{"compound": "SnBr₂⁺ formation from gas-phase SnClBr₂ (e⁻ + SnClBr₂ → SnBr₂⁺ + Cl + 2e⁻)", "method": "r2SCAN-D4//ωB97X-D3(BJ)", "remark": "not checked against measurements", "thermochemical threshold at 0 K [eV]": 11.47}
{"compound": "electron-induced dipolar dissociation of gaseous PCl₂(NCO) into PCl₂⁺ and NCO⁻", "method": "CCSD(T)//ωB97X-D3(BJ)", "remark": "not checked against measurements", "thermochemical threshold at 0 K [eV]": 8.58}